{"compound": "ScAlO3 (scandium aluminate)", "space_group": "R3c", "system": "(11-20) face, film 7.6 angstroms in thickness", "method": "LDA", "ionization potential (IP) [eV]": 6.89}
{"compound": "B3 magnesium selenide", "system": "(110) face, film 10.5 angstroms in thickness", "method": "r2SCAN", "ionization potential (IP) [eV]": 6.39}